Calculated properties

1. dimerized Ge(100)-(2×1) with one terminal Ge-H bond per dimer atom, etch step (*Ge)2(*GeH)Ge(OH) + HF(g) → (*Ge)(*GeH)GeF(OH) + *GeH (HF breaking the Ge-Ge back bond), 1.28 nm² surface cell: transition-state theory on rev-vdW-DF2//r²SCAN+rVV10 (remark: r2SCAN+rVV10 missed its lab check on barriers) log10 of the rate of crossing the barrier in s⁻¹ (from the gas at 1 Torr, per free site, 25 °C) -14.9, log10 of the rate of crossing the barrier in s⁻¹ (from the gas at 1 Torr, per free site, 250 °C) -7.5, log10 of the rate of crossing the barrier in s⁻¹ (from the gas at 1 Torr, per free site, 600 °C) -3.5, log10 of the rate constant of crossing the barrier in s⁻¹ (from the adsorbed state, 25 °C) -14.8, log10 of the rate constant of crossing the barrier in s⁻¹ (from the adsorbed state, 250 °C) -3.2, log10 of the rate constant of crossing the barrier in s⁻¹ (from the adsorbed state, 600 °C) 3.1
2. cubic yttrium sesquioxide (Ia-3, cubic), F_O–Al_Y, charge -1, C1 symmetry, local vibrational mode: the 2nd highest of 2: RPBE at r²SCAN's lattice (remark: its lab check passed, but had no case like this; the structure may be metastable in r2SCAN; may lie within the host's longitudinal optical band) harmonic wavenumber 638 cm-1
3. bare m-HfO2(-111), band of the skeletal bend at Si bonded to two C, N and O (mixed with the skeletal bend at Hf bonded to N and six O; the lower in wavenumber of 2 such; one mode per cell) at the reacting site after the step SiMe2(NMe2)2 → SiMe2(NMe2)* + NMe2*, cell area 1.3 nm²: r²SCAN+rVV10 (remark: the product may have lower forms; less sure, as it couples to atoms that were held) share of the named motion in the band 45 %
4. near-interface O_i at the GaN(0001)/Al2O3 interface, 3.2 Å into the GaN from interface 1, the Ga face, (0001), of GaN against Al2O3, bonded to 4 Ga at charge +2, bonded to 2 Ga + 1 N at charge 0: HSE06 (remark: one site in one model; a metastable level; includes a wider rearrangement of the stack; the defect moves or rebonds away from this site; this method missed its lab check) transition level above valence band of amorphous Al2O3 (+1/0) 1.48 eV, transition level below conduction band of amorphous Al2O3 (+1/0) 3.96 eV
5. Hf2Si2O5N2 in non-crystalline form, reaction Hf-O + NH3 → Hf-NH2 + H-O of one molecule with one Hf-O bond, post-reaction structure for one scissile bond (2.02 Å, chosen for a low TS), attacked Hf center bound to 6 O, leaving-group O to 2 Hf at 104° to the scissile bond: r²SCAN+rVV10 (remark: a learned potential made the glass; other bonds change too) distance from the attacked Hf to the leaving O 3.30 Å, distance from the attacked Hf to the molecule's N 2.38 Å, distance from the molecule's N to the transferred H 2.11 Å, distance from the leaving O to the transferred H 0.98 Å
6. AlSb (F-43m), Cl on Sb's site, neutral, Cl relaxed off the site, like an interstitial beside a vacancy, 1e20 defects/cm³, 300 K, relaxation-time approximation: PBEsol (partly with r²SCAN force constants) + T-matrix and Boltzmann transport (remark: the same calculation in r2SCAN missed its lab check; rough, as a distortion around the defect is nearly unstable) phonon frequency (below which 50% of the heat is carried) 0.81 THz, phonon mean free path (below which 50% of the heat is carried) 420 nm
7. amorphous indium zinc oxide with an atomic In:Zn ratio of 1:5, H atom (of a hydroxyl; nearest O at 0.977 and 2.07 Å; its O has Zn at 2.04 Å (which has 4 O), Zn at 2.06 Å (4 O), Zn at 2.09 Å (4 O)) at interstitial H (charge -1; as a hydroxyl; nearest metals Zn at 2.4 Å, Zn at 2.4 Å, Zn at 2.5 Å, Zn at 2.6 Å and Zn at 2.6 Å): HSE06 on r²SCAN geometries (remark: such values missed their lab check, which had only other elements; a learned potential made the glass; it may ionize in a larger cell; metals trap two of the electrons, and in HSE06 such forms are almost never as stable as charge +1; includes a lasting rearrangement of the glass) quadrupole coupling C_Q of ²H 0.260 MHz, field-gradient asymmetry η 0.01
8. zinc-blende SiC (3C, F-43m) with 3.12% O substitution on the Si sublattice (1.5×10²¹ dopants/cm³), periodic array of neutral dopants, at the undoped r2SCAN lattice, site symmetry mm2: r²SCAN (remark: not checked against measurements) mean linear lattice strain if the cell were freed 0.070 %, linear lattice strain per dopant density 0.46 Å³, calculated change in the band gap from the dopants' lattice strain alone 0.001 eV
9. the second transition state in the aqueous cleavage of the W-O bond of WO2(OH)-OWO2OH (a cluster model of WO3) by two HF, 3 further explicit waters, etchant at 1 mol/L, its parts already together, a path on which the metal first binds the new group; at this point: H transfer: ωB97M-V/SMD//B3LYP-D4 W-O Wiberg bond order (bond to the leaving group) 0.59, intrinsic atomic orbital charge on the central W 2.11 e, intrinsic atomic orbital charge on the leaving O -0.81 e
10. trigonal V2N (divanadium nitride) (P-31m, trigonal), vacancy-assisted titanium migration, occupying the V lattice site, associated with a missing V atom: r²SCAN Bader charge of Ti (at the transition state) 1.34 e, magnetic moment of Ti (at the transition state) 0.01 μB, relaxation volume (at the transition state) 2.3 Å³, shortest Ti-N distance (at the transition state) 2.01 Å
11. CO2 on the unhydroxylated, clean rutile SnO2(110) slab, molecular adsorbate, areal density 0.78 nm⁻²: RPBE-D3//r²SCAN+rVV10 (remark: depends on the slab's thickness) adsorption energy (negative if bound) -0.22 eV
12. Si–Ge bond scission in aqueous SiH3-GeH3, a molecular model of SiGe, by H2O with the aid of H3PO4, direct mechanism with no adduct intermediate, 3 additional explicit waters, etchant concentration 1 mol/L: r²SCAN-D4/SMD//B3LYP-D4 (remark: this method missed its lab check) Gibbs energy of the reactant complex relative to the separated reactants (25 °C) 29.5 kJ/mol, Gibbs energy of the first transition state relative to the separated reactants (Si-O forms, Si-Ge breaks and H transfer, 25 °C) 115.5 kJ/mol, Gibbs energy of the intermediate relative to the separated reactants (with the bond broken and a new group on the center, 25 °C) 97.6 kJ/mol, Gibbs energy of the product complex relative to the separated reactants (25 °C) -28.5 kJ/mol
13. additional niobium atom in the amorphous Ta39Al14N47 matrix, largest interstitial voids as initial sites, relaxed, arithmetic mean over sites: r²SCAN (remark: a learned potential made the glass) Bader charge of Nb (at the easiest hop's saddle) 1.31 e, Bader volume of Nb (at the easiest hop's saddle) 14.3 Å³, magnetic moment of Nb (at the easiest hop's saddle) 0.1 μB, distance from Nb to its nearest atom (at the easiest hop's saddle) 2.04 Å
14. monolayer graphene in vacuum, one impact of a neutral 25 eV Ne atom, incident along the normal, aimed at a point 0.1 Å from the highest C atom, on a line that passes 0.10 Å from C at the top and 1.36 Å from C at the top, slab at 0 K, depths below the host's highest atom, negative above it: r²SCAN molecular dynamics (remark: one trajectory, not a mean) gain in potential energy (at 0.8 fs) 0.00 eV, gain in potential energy (at 5 fs) 0.36 eV, gain in potential energy (at 9.3 fs) 3.37 eV, gain in potential energy (at 14.7 fs) 14.40 eV, gain in potential energy (at 15.8 fs) 15.35 eV, gain in potential energy (at 35.3 fs) 14.11 eV
15. amorphous In-Ga-Zn-O (In:Ga:Zn = 1:4:1), In atom (with a share of the trapped electrons; neighbours O at 2.14, 2.17, 2.20, 2.27 and 2.49 Å; nearest metal Ga at 2.68 Å; 2.75 Å from the defect) at interstitial H (charge -1; as a hydroxyl; nearest metals Ga at 2.5 Å, In at 2.7 Å, In at 2.8 Å, In at 3.2 Å and Ga at 3.2 Å): LAK on r²SCAN geometries (remark: such values missed their lab check, which had only other elements; a learned potential made the glass; metals trap two of the electrons, and in HSE06 such forms are almost never as stable as charge +1) quadrupole coupling C_Q of ¹¹⁵In 133 MHz, field-gradient asymmetry η 0.71
16. Ir(EtCp)(cod) adsorbed on Ir(100), cod: 1,5-cyclooctadiene: detailed balance with unit sticking on rev-vdW-DF2 (remark: this method missed its lab check on binding energies) log10 of the desorption rate constant in s⁻¹ (200 °C) -0.9, log10 of the desorption rate constant in s⁻¹ (300 °C) 2.5, log10 of the desorption rate constant in s⁻¹ (400 °C) 4.7
17. amorphous In-Ga-Zn-O (In:Ga:Zn = 2:1:3), Zn atom (bonded to 4 O at 1.87 to 2.01 Å), quenched structure 7, no defects: r²SCAN with semicore states (remark: such values missed their lab check; a learned potential made the glass; the sign means little, as η is near 1) quadrupole coupling C_Q of ⁶⁷Zn 16.1 MHz
18. hydroxylated α-Al2O3(0001) surface with 15.3 bridging OH groups per nm², C atom (in a molecule with no bond to the surface; bonded to 4 C) of intact adsorbed dicobalt hexacarbonyl tert-butylacetylene, surface coverage 0.73 nm⁻²: HSE06 ΔSCF on r²SCAN+rVV10 geometries (remark: not checked against measurements) core-level C 1s binding-energy shift (relative to C bonded to 4 C in gaseous CCTBA) -0.85 eV
19. AlN in non-crystalline form, reaction Al-N + CH3OH → Al-OCH3 + H-N of one molecule with one Al-N bond, at one 1.9 Å bond picked for a low transition state, with the attacked Al bonded to 4 N, and the leaving N to 5 Al at angles of 85°, 96°, 104° and 133° to the bond: r²SCAN on r²SCAN+rVV10 geometries (remark: barely checked against measurements; a learned potential made the glass; other bonds change too; probably about 0.2 eV too low, to judge by coupled cluster on molecules; the search is unsure in glasses with a metal; the attacked bond doesn't fully break) transition-state energy (relative to the free gas and the empty glass) 3.22 eV
20. Ti5Si3 (P63/mcm), Mn5Si3-type structure, in tension along [10-10], other stresses relaxed: PBEsol (remark: the same calculation in r2SCAN missed its lab check; in r2SCAN an instability sets in before the peak) ideal tensile strength (first peak of the true stress) 29.9 GPa
21. pristine β-Si3N4(0001), C atom (bonded to H and 2 C; C-C 1.36 to 1.42 Å; one of 2 alike) of intact adsorbed HfCp(NMe2)3, surface coverage 0.67 nm⁻²: r²SCAN+rVV10 (remark: the surface is metastable, as it has a lower form; partly dissociated, with a bond stretched by over 18%; at best metastable, as a reacted form is lower) bond length C-H 1.08 Å, height above the adsorbate-free surface's top heavy atom 2.6 Å
22. underdense amorphous InGaZnO4 of density 4.75 g/cm³, O atom (bonded to 1 In, 1 Ga and 1 Zn; 2.72 Å from the defect) at interstitial H (charge +1; as a hydroxyl; nearest metals Ga at 2.4 Å, Zn at 2.6 Å, In at 2.7 Å, Ga at 3.2 Å and Zn at 3.3 Å): r²SCAN (remark: such values missed their lab check; a learned potential made the glass; includes a lasting rearrangement of the glass) quadrupole coupling C_Q of ¹⁷O 5.11 MHz, field-gradient asymmetry η 0.66
23. MeOH adsorbed on Si(111), with one OH on each top Si atom, molecular adsorbate, areal density 0.87 nm⁻²: ωB97M-V//r²SCAN+rVV10 (remark: not checked against measurements; an idealized termination) adsorption energy (negative if bound) -0.73 eV
24. α-cristobalite SiO2(101) with 4.9 single Si-OH groups per nm², reaction O-H* + Ni(EtCp)2 → O-Ni(EtCp)* + EtCpH (first ligand exchange), 1.63 nm² surface cell: HSE06-D3(BJ)//r²SCAN+rVV10 (remark: not checked against measurements) adsorption energy before reaction (negative if bound) -0.90 eV, reaction energy (from the separated reactants to the separated products) 0.15 eV, reaction energy (from the separated reactants to the separated products, at the best site found) 0.05 eV, reaction energy (from the separated reactants to the adsorbed products, before desorption) -0.44 eV, desorption energy of the gaseous product 0.59 eV